DFT results

crystal, system, theory, remark, result
the gas-phase reaction Zr(NHtBu)(NMe2)3 → Zr(NMe2)3 + NHtBu, -, a collision-limit estimate on ωB97M-V//PBE0-D3(BJ), not checked against measurements, common logarithm of an upper bound on the high-pressure-limit rate constant in s⁻¹ at 200 °C -24.6; common logarithm of an upper bound on the high-pressure-limit rate constant in s⁻¹ at 300 °C -16.8; common logarithm of an upper bound on the high-pressure-limit rate constant in s⁻¹ at 400 °C -11.4
gas-phase reaction [Hf(SH)4]2 → 2 Hf(SH)4, -, a collision-limit estimate on ωB97M-V//PBE0-D3(BJ), not checked against measurements, common logarithm of an upper bound on the high-pressure-limit rate constant in s⁻¹ at 200 °C 5.2; common logarithm of an upper bound on the high-pressure-limit rate constant in s⁻¹ at 300 °C 7.9; common logarithm of an upper bound on the high-pressure-limit rate constant in s⁻¹ at 400 °C 9.8
gas-phase reaction CoCp(CO)2 → CoCp(CO) + CO, -, a collision-limit estimate on ωB97M-V//PBE0-D3(BJ), "not checked against measurements; may be wrong, to judge by measurements; unsure, as CCSD(T) disagrees", common logarithm of an upper bound on the high-pressure-limit rate constant in s⁻¹ at 200 °C 6.3; common logarithm of an upper bound on the high-pressure-limit rate constant in s⁻¹ at 300 °C 8.4; common logarithm of an upper bound on the high-pressure-limit rate constant in s⁻¹ at 400 °C 9.9
gas-phase reaction SnH3Ph → SnH3 + Ph, -, a collision-limit estimate on PBE0-D3(BJ), not checked against measurements, common logarithm of an upper bound on the high-pressure-limit rate constant in s⁻¹ at 200 °C -16.9; common logarithm of an upper bound on the high-pressure-limit rate constant in s⁻¹ at 300 °C -10.9; common logarithm of an upper bound on the high-pressure-limit rate constant in s⁻¹ at 400 °C -6.7
gas-phase reaction Pb(NEtMe)4 → Pb(NEtMe)3 + NEtMe, -, a collision-limit estimate on PBE0-D3(BJ), not checked against measurements, common logarithm of an upper bound on the high-pressure-limit rate constant in s⁻¹ at 200 °C 12.0
the gas-phase reaction [Ga(OH)]2 → 2 Ga(OH), -, a collision-limit estimate on PBE0-D3(BJ), not checked against measurements, common logarithm of an upper bound on the high-pressure-limit rate constant in s⁻¹ at 200 °C 5.6; common logarithm of an upper bound on the high-pressure-limit rate constant in s⁻¹ at 300 °C 7.7; common logarithm of an upper bound on the high-pressure-limit rate constant in s⁻¹ at 400 °C 9.2
gas-phase reaction HfCp2(OtBu)2 → HfCp2(OtBu) + OtBu, -, a collision-limit estimate on ωB97M-V//PBE0-D3(BJ), not checked against measurements, common logarithm of an upper bound on the high-pressure-limit rate constant in s⁻¹ at 200 °C -26.3; common logarithm of an upper bound on the high-pressure-limit rate constant in s⁻¹ at 300 °C -18.0; common logarithm of an upper bound on the high-pressure-limit rate constant in s⁻¹ at 400 °C -12.3
gas-phase reaction SnCl3I → SnCl2I + Cl, -, a collision-limit estimate on ωB97M(2)//PBE0-D3(BJ), not checked against measurements, common logarithm of an upper bound on the high-pressure-limit rate constant in s⁻¹ at 200 °C -20.6; common logarithm of an upper bound on the high-pressure-limit rate constant in s⁻¹ at 300 °C -13.9; common logarithm of an upper bound on the high-pressure-limit rate constant in s⁻¹ at 400 °C -9.3
gas-phase reaction Pd(allyl)(hfac) → Pd(hfac) + allyl, hfac: hexafluoroacetylacetonato, a collision-limit estimate on r²SCAN-D4//PBE0-D3(BJ), not checked against measurements, common logarithm of an upper bound on the high-pressure-limit rate constant in s⁻¹ at 200 °C -12.6; common logarithm of an upper bound on the high-pressure-limit rate constant in s⁻¹ at 300 °C -6.9; common logarithm of an upper bound on the high-pressure-limit rate constant in s⁻¹ at 400 °C -2.9
gas-phase reaction BMe2F → BMeF + Me, -, a collision-limit estimate on r²SCAN-D4//PBE0-D3(BJ), not checked against measurements, common logarithm of an upper bound on the high-pressure-limit rate constant in s⁻¹ at 200 °C -26.7; common logarithm of an upper bound on the high-pressure-limit rate constant in s⁻¹ at 300 °C -18.8; common logarithm of an upper bound on the high-pressure-limit rate constant in s⁻¹ at 400 °C -13.2
gas-phase reaction SeCl(NHtBu) → SeCl + NHtBu, -, a collision-limit estimate on PBE0-D3(BJ), not checked against measurements, common logarithm of an upper bound on the high-pressure-limit rate constant in s⁻¹ at 200 °C -8.7; common logarithm of an upper bound on the high-pressure-limit rate constant in s⁻¹ at 300 °C -3.9; common logarithm of an upper bound on the high-pressure-limit rate constant in s⁻¹ at 400 °C -0.5
gas-phase reaction Ru(C2H4)(CO)4 → Ru(CO)4 + C2H4, -, a collision-limit estimate on PBE0-D3(BJ), not checked against measurements, common logarithm of an upper bound on the high-pressure-limit rate constant in s⁻¹ at 200 °C 4.8; common logarithm of an upper bound on the high-pressure-limit rate constant in s⁻¹ at 300 °C 7.2; common logarithm of an upper bound on the high-pressure-limit rate constant in s⁻¹ at 400 °C 8.9
gas-phase reaction SiH2Cl2 → SiHCl2 + H, -, a collision-limit estimate on PBE0-D3(BJ), not checked against measurements, common logarithm of an upper bound on the high-pressure-limit rate constant in s⁻¹ at 200 °C -22.9; common logarithm of an upper bound on the high-pressure-limit rate constant in s⁻¹ at 300 °C -15.9; common logarithm of an upper bound on the high-pressure-limit rate constant in s⁻¹ at 400 °C -11.0
gas-phase reaction GaMe2(OMe) → GaMe(OMe) + Me, -, a collision-limit estimate on ωB97M-V//PBE0-D3(BJ), not checked against measurements, common logarithm of an upper bound on the high-pressure-limit rate constant in s⁻¹ at 200 °C -16.4; common logarithm of an upper bound on the high-pressure-limit rate constant in s⁻¹ at 300 °C -10.4; common logarithm of an upper bound on the high-pressure-limit rate constant in s⁻¹ at 400 °C -6.1
gas-phase reaction Ga(CF3)3 → Ga(CF3)2 + CF3, -, a collision-limit estimate on PBE0-D3(BJ), not checked against measurements, common logarithm of an upper bound on the high-pressure-limit rate constant in s⁻¹ at 200 °C -9.9; common logarithm of an upper bound on the high-pressure-limit rate constant in s⁻¹ at 300 °C -4.7; common logarithm of an upper bound on the high-pressure-limit rate constant in s⁻¹ at 400 °C -1.0
gas-phase reaction Hf(NHtBu)4 → Hf(NHtBu)3 + NHtBu, -, a collision-limit estimate on ωB97M(2)//PBE0-D3(BJ), not checked against measurements, common logarithm of an upper bound on the high-pressure-limit rate constant in s⁻¹ at 200 °C -26.0; common logarithm of an upper bound on the high-pressure-limit rate constant in s⁻¹ at 300 °C -17.8; common logarithm of an upper bound on the high-pressure-limit rate constant in s⁻¹ at 400 °C -12.1
the gas-phase reaction GaMe2(NEt2) → GaMe(NEt2) + Me, -, a collision-limit estimate on ωB97M-V//PBE0-D3(BJ), not checked against measurements, common logarithm of an upper bound on the high-pressure-limit rate constant in s⁻¹ at 200 °C -17.2; common logarithm of an upper bound on the high-pressure-limit rate constant in s⁻¹ at 300 °C -10.9; common logarithm of an upper bound on the high-pressure-limit rate constant in s⁻¹ at 400 °C -6.5
the gas-phase reaction SnHMe3 → SnMe3 + H, -, a collision-limit estimate on ωB97M(2)//PBE0-D3(BJ), not checked against measurements, common logarithm of an upper bound on the high-pressure-limit rate constant in s⁻¹ at 200 °C -18.8; common logarithm of an upper bound on the high-pressure-limit rate constant in s⁻¹ at 300 °C -12.6; common logarithm of an upper bound on the high-pressure-limit rate constant in s⁻¹ at 400 °C -8.2
gas-phase reaction PtI2 → PtI + I, -, a collision-limit estimate on ωB97M(2)//PBE0-D3(BJ), not checked against measurements; spin-orbit coupling is treated only roughly; the program warned about an electronic state, common logarithm of an upper bound on the high-pressure-limit rate constant in s⁻¹ at 200 °C -9.3; common logarithm of an upper bound on the high-pressure-limit rate constant in s⁻¹ at 300 °C -4.7; common logarithm of an upper bound on the high-pressure-limit rate constant in s⁻¹ at 400 °C -1.4
the gas-phase reaction AuCl(C2Me2) → AuCl + butyne, "C2Me2: 2-butyne, butyne: 2-butyne", a collision-limit estimate on CCSD(T)//PBE0-D3(BJ), not checked against measurements, common logarithm of an upper bound on the high-pressure-limit rate constant in s⁻¹ at 200 °C -4.3; common logarithm of an upper bound on the high-pressure-limit rate constant in s⁻¹ at 300 °C -0.6; common logarithm of an upper bound on the high-pressure-limit rate constant in s⁻¹ at 400 °C 2.1
gas-phase reaction TiEtCl3 → TiEtCl2 + Cl, -, a collision-limit estimate on PBE0-D3(BJ), not checked against measurements, common logarithm of an upper bound on the high-pressure-limit rate constant in s⁻¹ at 200 °C -27.7; common logarithm of an upper bound on the high-pressure-limit rate constant in s⁻¹ at 300 °C -19.9; common logarithm of an upper bound on the high-pressure-limit rate constant in s⁻¹ at 400 °C -14.4
the gas-phase reaction InMe3(NMe3) → InMe3 + NMe3, -, a collision-limit estimate on ωB97M-V//PBE0-D3(BJ), not checked against measurements, common logarithm of an upper bound on the high-pressure-limit rate constant in s⁻¹ at 200 °C 9.4; common logarithm of an upper bound on the high-pressure-limit rate constant in s⁻¹ at 300 °C 10.9; common logarithm of an upper bound on the high-pressure-limit rate constant in s⁻¹ at 400 °C 12.0
gas-phase reaction SiCl2(NMe2)2 → SiCl2(NMe2) + NMe2, -, a collision-limit estimate on CCSD(T)//PBE0-D3(BJ), not checked against measurements, common logarithm of an upper bound on the high-pressure-limit rate constant in s⁻¹ at 200 °C -25.3; common logarithm of an upper bound on the high-pressure-limit rate constant in s⁻¹ at 300 °C -17.3; common logarithm of an upper bound on the high-pressure-limit rate constant in s⁻¹ at 400 °C -11.7
gas-phase reaction TaCl4(OiPr) → TaCl4 + OiPr, -, a collision-limit estimate on ωB97M(2)//PBE0-D3(BJ), not checked against measurements, common logarithm of an upper bound on the high-pressure-limit rate constant in s⁻¹ at 200 °C -25.9; common logarithm of an upper bound on the high-pressure-limit rate constant in s⁻¹ at 300 °C -18.0; common logarithm of an upper bound on the high-pressure-limit rate constant in s⁻¹ at 400 °C -12.4
gas-phase reaction Ru(triaz)3 → Ru(triaz)2 + triaz, "triaz: 1,3-diisopropyltriazenido", a collision-limit estimate on PBE0-D3(BJ), not checked against measurements, common logarithm of an upper bound on the high-pressure-limit rate constant in s⁻¹ at 200 °C -8.3; common logarithm of an upper bound on the high-pressure-limit rate constant in s⁻¹ at 300 °C -2.9; common logarithm of an upper bound on the high-pressure-limit rate constant in s⁻¹ at 400 °C 1.0
gas-phase reaction Ge(NH2)2(NMe2)2 → Ge(NH2)(NMe2)2 + NH2, -, a collision-limit estimate on CCSD(T)//PBE0-D3(BJ), not checked against measurements, common logarithm of an upper bound on the high-pressure-limit rate constant in s⁻¹ at 200 °C -21.3; common logarithm of an upper bound on the high-pressure-limit rate constant in s⁻¹ at 300 °C -14.3; common logarithm of an upper bound on the high-pressure-limit rate constant in s⁻¹ at 400 °C -9.3
gas-phase reaction [InH2(SH)]2 → 2 InH2(SH), -, a collision-limit estimate on ωB97M-V//PBE0-D3(BJ), not checked against measurements, common logarithm of an upper bound on the high-pressure-limit rate constant in s⁻¹ at 200 °C 3.7; common logarithm of an upper bound on the high-pressure-limit rate constant in s⁻¹ at 300 °C 6.3; common logarithm of an upper bound on the high-pressure-limit rate constant in s⁻¹ at 400 °C 8.1
gas-phase reaction AlMeCl2(C2H4) → AlMeCl2 + C2H4, -, a collision-limit estimate on CCSD(T)//PBE0-D3(BJ), not checked against measurements, common logarithm of an upper bound on the high-pressure-limit rate constant in s⁻¹ at 200 °C 12.7
the gas-phase reaction SiCl3(NEtMe) → SiCl2(NEtMe) + Cl, -, a collision-limit estimate on ωB97M(2)//PBE0-D3(BJ), not checked against measurements, common logarithm of an upper bound on the high-pressure-limit rate constant in s⁻¹ at 200 °C -33.9; common logarithm of an upper bound on the high-pressure-limit rate constant in s⁻¹ at 300 °C -25.0; common logarithm of an upper bound on the high-pressure-limit rate constant in s⁻¹ at 400 °C -18.7
gas-phase reaction PtF2 → PtF + F, -, a collision-limit estimate on r²SCAN-D4//PBE0-D3(BJ), not checked against measurements; spin-orbit coupling is treated only roughly; the program warned about an electronic state, common logarithm of an upper bound on the high-pressure-limit rate constant in s⁻¹ at 200 °C -35.8; common logarithm of an upper bound on the high-pressure-limit rate constant in s⁻¹ at 300 °C -26.6; common logarithm of an upper bound on the high-pressure-limit rate constant in s⁻¹ at 400 °C -20.1
gas-phase reaction ZrI(NMe2)3 → ZrI(NMe2)2 + NMe2, -, a collision-limit estimate on ωB97M-V//PBE0-D3(BJ), not checked against measurements, common logarithm of an upper bound on the high-pressure-limit rate constant in s⁻¹ at 200 °C -21.7; common logarithm of an upper bound on the high-pressure-limit rate constant in s⁻¹ at 300 °C -14.4; common logarithm of an upper bound on the high-pressure-limit rate constant in s⁻¹ at 400 °C -9.3
gas-phase reaction VCl3(OtBu) → VCl3 + OtBu, -, a collision-limit estimate on PBE0-D3(BJ), not checked against measurements, common logarithm of an upper bound on the high-pressure-limit rate constant in s⁻¹ at 200 °C -15.8; common logarithm of an upper bound on the high-pressure-limit rate constant in s⁻¹ at 300 °C -9.6; common logarithm of an upper bound on the high-pressure-limit rate constant in s⁻¹ at 400 °C -5.3